First-principles data

## ZrCl4 bound to hydroxylated α-Al2O3(0001), areal density of bridging OH 15.3/nm², undissociated, 0.73 molecules/nm²
HSE06-D3//r2SCAN+rVV10 results
remark: not checked against measurements
binding energy to the surface (negative if bound): -2.96 eV

## Mo(NtBu)2(NMe2)2 adsorbed on Si(100)-(2×1), with one H on each dimer atom, coverage 0.42 per nm², intact
HSE06-D3//r2SCAN+rVV10 results
remark: not checked against measurements
binding energy to the surface (negative if bound): -0.85 eV

## Hf(OEt)4 adsorbed on Ru(0001), with a full layer of H in fcc hollows, coverage 0.63 per nm², intact
vdW-DF2 results
remark: not checked against measurements; counts from the monomer, though the vapour can be largely dimers; at best metastable, as a reacted form is lower in r2SCAN+rVV10
binding energy to the surface (negative if bound): -0.82 eV

## H2S adsorption complex on an amorphous SiO2 surface carrying Si-CH3 groups (4.1 groups/nm²), undissociated, 0.69 molecules/nm²
rev-vdW-DF2//r2SCAN+rVV10 results
remark: not checked against measurements; one small patch, and a learned potential made the glass
binding energy to the surface (negative if bound): -0.37 eV

## MoOF adsorbed on Mo(110) precovered with 7.1 N per nm², 1.12 nm² cell
rev-vdW-DF2 results
remark: this method missed its lab check on clean surfaces; the layer rearranges into a higher form than its reference, and a lower one may exist
ΔE_ads (negative for stable adsorption): -5.10 eV
adsorption energy difference from the bare surface (positive if weaker): 0.50 eV

## trisilylamine adsorbed on fluorinated monoclinic HfO2(001), with 7.6 bridging F per nm², coverage 0.95 per nm², intact
RPBE-D3//r2SCAN+rVV10 results
remark: not checked against measurements; one of several forms of this termination; the surface is metastable, as it has a lower form; at best metastable, as a reacted form is lower in r2SCAN+rVV10
binding energy to the surface (negative if bound): -0.77 eV

## (N,N'-diisopropylacetamidinato)copper dimer adsorbed on bare Cu(111), undissociated, 0.67 molecules/nm²
rev-vdW-DF2 results
remark: the same calculation in r2SCAN+rVV10 missed its lab check
binding energy to the surface (negative if bound): -2.02 eV

## BF3 adsorbed on amorphous Si3N4 with 4.3 NH2 and 4.3 NH per nm², coverage 0.86 per nm², intact
r2SCAN+rVV10 results
remark: not checked against measurements; one small patch, and a learned potential made the glass; the surface is metastable, as it has a lower form
binding energy to the surface (negative if bound): -1.66 eV

## Hf(NEt2)4 adsorbed on bare W(110), undissociated, 0.67 molecules/nm²
rev-vdW-DF2 results
remark: the same calculation in r2SCAN+rVV10 missed its lab check
binding energy to the surface (negative if bound): -2.61 eV